Computed values

5-atom ruthenium cluster on the α-cristobalite SiO2(101) surface functionalized with 4.9 NH2 groups per nm², most stable cluster geometry obtained, surface reaction not included
functional: r2SCAN+rVV10
remark: this method missed its lab check; may include a change of the surface itself; rests on an intact structure that is metastable against reacting with the surface; the surface is metastable, as it has a lower form
energy to split into adsorbed clusters of 3 and 2 atoms: 3.65 eV

a 5-atom Sn cluster on bare Si(100), with buckled dimers (p(2×2)), lowest form found, unreacted with the surface
functional: PBEsol
remark: the same calculation in r2SCAN+rVV10 missed its lab check; the flat form isn't level
energy to split into adsorbed clusters of 3 and 2 atoms: 0.56 eV

Ru_5/ML-WSe2 (ML = monolayer), most stable cluster geometry obtained, surface reaction not included
functional: PBEsol
remark: the same calculation in r2SCAN+rVV10 missed its lab check; rests on an intact structure that is metastable against reacting with the surface
energy to split into adsorbed clusters of 3 and 2 atoms: 4.40 eV

a 5-atom Ru cluster on bare TiC(100), lowest form found, unreacted with the surface
functional: r2SCAN+rVV10
remark: this method missed its lab check; rests on an intact structure that is metastable against reacting with the surface
energy to split into adsorbed clusters of 3 and 2 atoms: 2.30 eV

a 5-atom Cu cluster on bare bixbyite In2O3(111), lowest form found, unreacted with the surface
functional: r2SCAN+rVV10
remark: this method missed its lab check; rests on an intact structure that is metastable against reacting with the surface
energy to split into adsorbed clusters of 3 and 2 atoms: 0.78 eV

Rh_5/ML-MoS2 (ML = monolayer), most stable cluster geometry obtained, surface reaction not included
functional: rev-vdW-DF2
remark: the same calculation in r2SCAN+rVV10 missed its lab check; rests on an intact structure that is metastable against reacting with the surface
energy to split into adsorbed clusters of 3 and 2 atoms: 1.33 eV

Co_5/ML-WS2 (ML = monolayer), most stable cluster geometry obtained, surface reaction not included
functional: r2SCAN+rVV10
remark: this method missed its lab check; rests on an intact structure that is metastable against reacting with the surface
energy to split into adsorbed clusters of 3 and 2 atoms: 1.54 eV

adsorbed ruthenium cluster of 5 atoms on clean RuO2(110), most stable cluster geometry obtained, surface reaction not included
functional: r2SCAN+rVV10
remark: this method missed its lab check; rests on an intact structure that is metastable against reacting with the surface; the slab's magnetism may be an artefact
energy to split into adsorbed clusters of 3 and 2 atoms: 2.25 eV

a 5-atom Cu cluster on Mo(110), with half a layer of O in threefold hollows (2×1), lowest form found, unreacted with the surface
functional: PBEsol
remark: the same calculation in r2SCAN+rVV10 missed its lab check; a larger cell may hold a lower, longer shape; rests on an intact structure that is metastable against reacting with the surface
energy to split into adsorbed clusters of 3 and 2 atoms: 0.04 eV

Mo_5/ML-MoTe2 (ML = monolayer), most stable cluster geometry obtained, surface reaction not included
functional: rev-vdW-DF2
remark: the same calculation in r2SCAN+rVV10 missed its lab check; rests on an intact structure that is metastable against reacting with the surface
energy to split into adsorbed clusters of 3 and 2 atoms: 4.12 eV